Task: estimate the RPBE//r2SCAN+rVV10 result for the etch step (*O)SiF3 + HCl(g) + NH3(g) → *OH + NH3(g) + SiClF3(g) (HCl breaking the last Si-O back bond, with NH3 as the proton's relay; once the site has reacted with 2 HF) on single-silanol-terminated (101) surface of α-cristobalite SiO2 with a hydroxyl density of 4.9 nm⁻² (periodic slab with a lateral area of 1.63 nm²) (remark: not checked against measurements; a proton is already shared or passed in the adsorbed state).
Answer: pre-reaction coadsorption energy of the two molecules (negative values indicate binding) -1.04 eV